Calculations on a surface Si atom (bonded to 3 N, and to N of the adsorbate; 0.4 Å above the adsorbate-free surface's top heavy atom) beside reacted aniline (split into C6H6N (on Si) and H (on N)) on beta-Si₃N₄ (101̄0) (clean surface) (adsorbed at an areal density of 0.76/nm²) with HSE06 ΔSCF on r2SCAN+rVV10 geometries (remark: its lab check passed, but had no case like this; other products may be lower) yield a Si 2p3/2 binding energy (referenced to the vacuum level of the adsorbate-free surface, calibrated to one measured line) of 107.75 eV and a ΔBE(Si 2p3/2) vs. the substrate peak of 0.32 eV.